DFT results

With r²SCAN+rVV10, we obtain for PtK2Te2(0 1 1) (Immm, no. 71) (terminated by K over Te, from the bulk band edges) an E_vac − E_VBM of 3.57 eV.
Calculations on SnBaS3(1 1 2) (Pnma, no. 62) (terminated by a half layer of S over a half layer of S and 2 S, from the bulk band edges) with r²SCAN+rVV10 yield an E_vac − E_VBM of 5.79 eV.
With r²SCAN+rVV10, we obtain for C10H8N6Se2Zn(0 0 1) (Cmce, no. 64) (terminated by Se over C, N (out of C2N3) and Zn, from the bulk band edges) an E_vac − E_VBM of 7.43 eV.
Calculations on Sc2MnTeO8(0 2 1) (Cmmm, no. 65) (terminated by a half layer of O over a half layer of TeO2, a half layer of O and Sc, from the bulk band edges) with hybrid DFT (HSE06) yield an E_vac − E_VBM of 7.67 eV.
Calculations on Pt2PdCaO6(1 3 1) (Cmmm, no. 65) (terminated by O over CaPtO2, from the bulk band edges) with hybrid DFT (HSE06) yield an E_vac − E_VBM of 6.36 eV.
Calculations on the (11-20) surface of Ge4TeSe3 (R3m) (ending in half a plane of Ge2Se2 over Ge2TeSe, from the bulk band edges) with r²SCAN+rVV10 yield an E_vac − E_VBM of 4.47 eV.
Calculations on the (001) surface of CaMgGe (Pnma) (ending in Ca over Ge, from the bulk band edges) with hybrid DFT (HSE06) yield an E_vac − E_VBM of 2.47 eV.
With hybrid DFT (HSE06), we obtain for δ-strontium metasilicate(1 0 0) (terminated by O over O and Sr, from the bulk band edges) an E_vac − E_VBM of 7.92 eV.